DFT results

LDA run on Ti₂ZrSe₄Te₂ [P-3m1], at the lattice parameters of Hf₂ZrSe₄Te₂ finished: density of states within about 0.2 eV of the Fermi energy = 0.359 states/eV per atom
PBEsol run on AuNi₂VS₄ (gold nickel vanadium sulfide) [P-42m] finished: density of states within about 0.2 eV of the Fermi energy = 0.859 states/eV per atom, spin polarization around the Fermi energy = -29.25 %, largest local spin magnetic moment μ_spin = 0.412 μ_B
r2SCAN run on Ti₂CrCoPt₂Al₂ [Pmmm], uniaxial [100] strain of +0.75% (remark: doubtful) finished: density of states within about 0.2 eV of the Fermi energy = 0.329 states/eV per atom, spin polarization around the Fermi energy = 93.49 %, largest local spin magnetic moment μ_spin = 1.507 μ_B
PBEsol run on intermetallic Sc₄RuCo [I422], under an applied pressure of 4 GPa finished: density of states within about 0.2 eV of the Fermi energy = 1.022 states/eV per atom
HSE06 run on Co3NiAl2 [Cm] finished: density of states within about 0.2 eV of the Fermi energy = 0.243 states/eV per atom, spin polarization around the Fermi energy = -9.38 %, largest local spin magnetic moment μ_spin = 1.842 μ_B
rSCAN run on BaInSiF [P4/nmm] finished: density of states within about 0.2 eV of the Fermi energy = 0.102 states/eV per atom
r2SCAN run on intermetallic Ta₅W₂ [I4/mmm] finished: density of states within about 0.2 eV of the Fermi energy = 0.914 states/eV per atom
rVV10 run on V₂MoTe₆ (vanadium molybdenum telluride) [C2/m], ε = +1.5% along [100], all other strain components zero (remark: doubtful) finished: density of states within about 0.2 eV of the Fermi energy = 0.457 states/eV per atom